pristine Al(111), ordered monolayer of the phosphonic acid C8H19O3P (R-PO(OH)2 → RPO3* + H2, R = octyl), 4.15 molecules/nm², 2 per cell; rev-vdW-DF2 (remark: not checked against measurements); work function Φ of the uncoated substrate: 4.23 eV